{"formula": "ZnIn2SiN4", "sg": "P2_1, #4", "xc": "DFT-r2SCAN", "mass per unit volume [g/cc]": 6.17, "energy relative to competing phases [meV/atom]": 84, "cohesive energy [eV/atom]": 4.21}
{"formula": "BaCaPd2O5", "sg": "P21", "xc": "DFT-r2SCAN", "mass per unit volume [g/cc]": 6.05, "energy relative to competing phases [meV/atom]": 77, "cohesive energy [eV/atom]": 4.67}
{"formula": "Sc3Ge", "sg": "P63/mmc", "xc": "DFT-r2SCAN", "mass per unit volume [g/cc]": 4.21, "energy relative to competing phases [meV/atom]": 140, "cohesive energy [eV/atom]": 4.46, "Fermi-level density of states [per eV per atom]": 0.47}
{"formula": "Sr5PtC2S2", "sg": "Cm, #8", "xc": "DFT-r2SCAN", "mass per unit volume [g/cc]": 4.25, "energy relative to competing phases [meV/atom]": 74, "cohesive energy [eV/atom]": 4.75, "Fermi-level density of states [per eV per atom]": 0.16}
{"formula": "Ni2Pd3", "sg": "P4/mmm, #123", "xc": "DFT-r2SCAN", "mass per unit volume [g/cc]": 10.93, "energy relative to competing phases [meV/atom]": 29, "cohesive energy [eV/atom]": 4.31, "Fermi-level density of states [per eV per atom]": 1.08}
{"formula": "NaBaAlO3", "sg": "C2/c, #15", "xc": "DFT-r2SCAN", "mass per unit volume [g/cc]": 4.86, "energy relative to competing phases [meV/atom]": 17, "cohesive energy [eV/atom]": 5.33}
{"formula": "AuNbSe4", "sg": "P6_3/mmc, #194", "xc": "r²SCAN+rVV10", "mass per unit volume [g/cc]": 7.53, "energy relative to competing phases [meV/atom]": 177, "cohesive energy [eV/atom]": 3.95, "Fermi-level density of states [per eV per atom]": 0.60}
{"formula": "SrYPd2Bi3", "sg": "Pmm2, #25", "xc": "DFT-r2SCAN", "mass per unit volume [g/cc]": 8.85, "energy relative to competing phases [meV/atom]": 95, "cohesive energy [eV/atom]": 3.73, "Fermi-level density of states [per eV per atom]": 0.59}
{"formula": "Cu6ZnSn", "sg": "P2_1/m, #11", "xc": "DFT-r2SCAN", "mass per unit volume [g/cc]": 9.05, "Fermi-level density of states [per eV per atom]": 0.31}
{"formula": "β-gold monoselenide", "case": "no spin", "xc": "r²SCAN+rVV10", "mass per unit volume [g/cc]": 9.78, "cohesive energy [eV/atom]": 3.35, "Fermi-level density of states [per eV per atom]": 0.041}
{"formula": "LuCo2Tl", "sg": "Pmma, #51", "xc": "DFT-r2SCAN", "mass per unit volume [g/cc]": 11.58, "energy relative to competing phases [meV/atom]": 36, "cohesive energy [eV/atom]": 4.09, "Fermi-level density of states [per eV per atom]": 0.49}
{"formula": "ScGeNbO6", "sg": "C2/c, #15", "xc": "DFT-r2SCAN", "mass per unit volume [g/cc]": 4.86, "energy relative to competing phases [meV/atom]": 336, "cohesive energy [eV/atom]": 6.00}
{"formula": "FePdAs3Se", "sg": "P2_1, #4", "xc": "DFT-PBEsol", "mass per unit volume [g/cc]": 7.78, "energy relative to competing phases [meV/atom]": 63, "Fermi-level density of states [per eV per atom]": 0.50}
{"formula": "Li2SrCr2Se5", "sg": "P-1, #2", "xc": "DFT-r2SCAN", "mass per unit volume [g/cc]": 4.63, "energy relative to competing phases [meV/atom]": 32, "cohesive energy [eV/atom]": 3.79}
{"formula": "Ba2HfIrO6", "sg": "P-3m1, #164", "xc": "DFT-r2SCAN", "mass per unit volume [g/cc]": 8.67, "energy relative to competing phases [meV/atom]": 44, "cohesive energy [eV/atom]": 6.17, "Fermi-level density of states [per eV per atom]": 0.36}
{"formula": "In2SnO4", "sg": "I4/mmm, #139", "xc": "r²SCAN+rVV10", "mass per unit volume [g/cc]": 6.57, "energy relative to competing phases [meV/atom]": 131, "cohesive energy [eV/atom]": 4.53}
{"formula": "MnIrB", "sg": "P-62m, #189", "xc": "DFT-r2SCAN", "mass per unit volume [g/cc]": 12.52, "energy relative to competing phases [meV/atom]": 66, "cohesive energy [eV/atom]": 5.89, "Fermi-level density of states [per eV per atom]": 0.39}
{"formula": "AgMg2(PO4)2", "sg": "P-1, #2", "xc": "DFT-r2SCAN", "mass per unit volume [g/cc]": 3.78, "energy relative to competing phases [meV/atom]": 10, "cohesive energy [eV/atom]": 5.13}
{"formula": "Sr2FeRuO6", "sg": "C2/m", "xc": "r²SCAN+U", "mass per unit volume [g/cc]": 5.89, "energy relative to competing phases [meV/atom]": -60}
{"formula": "Ga2O2(SeO3)", "sg": "P-1, #2", "xc": "r²SCAN+rVV10", "mass per unit volume [g/cc]": 5.19, "energy relative to competing phases [meV/atom]": 10, "cohesive energy [eV/atom]": 4.50}
{"formula": "Ge4As2S", "sg": "R-3m", "xc": "r²SCAN+rVV10", "mass per unit volume [g/cc]": 5.69, "energy relative to competing phases [meV/atom]": 189, "cohesive energy [eV/atom]": 3.57, "Fermi-level density of states [per eV per atom]": 0.16}
{"formula": "K3CaY3Te7", "sg": "R3m", "xc": "r²SCAN+rVV10", "mass per unit volume [g/cc]": 4.50, "energy relative to competing phases [meV/atom]": 31, "cohesive energy [eV/atom]": 4.21}
{"formula": "PtGe3", "sg": "Pm-3m, #221", "xc": "DFT-r2SCAN", "mass per unit volume [g/cc]": 9.35, "energy relative to competing phases [meV/atom]": 325, "cohesive energy [eV/atom]": 4.26, "Fermi-level density of states [per eV per atom]": 0.32}
{"formula": "Mn2PdBi2", "sg": "P3m1, #156", "xc": "r²SCAN+rVV10", "mass per unit volume [g/cc]": 9.44, "energy relative to competing phases [meV/atom]": 149, "cohesive energy [eV/atom]": 3.38, "Fermi-level density of states [per eV per atom]": 0.32}